First-principles data

compound & system & theory & remark & result \\
\hline
perovskite SrTiO3/BaZrO3 (110) superlattice & alternating slabs 2 and 2 cation planes thick, cell and ions relaxed without stress, sp. gr. P2, pseudocubic axes ordered a ≤ b & DFT-PBEsol & not checked against measurements; the cell is polar, so this may be a frozen ferroelectric's response; omits the quantum motion that keeps real SrTiO3 non-polar & formal-charge ionic polarization 18.8 μC/cm² \\
otherwise H-covered Si(001)-2×1 & reaction SnH4(g) → SnH3* + H* (dissociative adsorption) at the two atoms of one dimer (bare Si and bare Si), 2.36 nm² cell & r2SCAN+rVV10 & - & new Sn-Si bond length in the product 2.58 angstrom; new H-Si bond length in the product 1.49 angstrom \\
monoclinic gallium oxide & V_Ga-H_i complex, charge -1, spin 1/2, on the Ga site with 4 O at a mean 1.84 Å, about Cs symmetry, nucleus: Ga with 6 O at 1.95 to 2.05 Å, part of the defect, 3.66 Å from the atom with the most spin & r2SCAN on HSE06 geometries & the isotropic part lacks core polarization; in a test radical the isotropic part was over 25% off the all-electron value & isotropic hyperfine parameter a(⁶⁹Ga) -4.13 MHz; ⁶⁹Ga anisotropic hyperfine parameter b (A∥ = a + 2b) 0.40 MHz \\
gaseous ZrCp(OH)3⁺ & doublet, cation of: (cyclopentadienyl)trihydroxozirconium & ωB97X-D3(BJ) & - & zero point energy (ZPE) 3.262 eV \\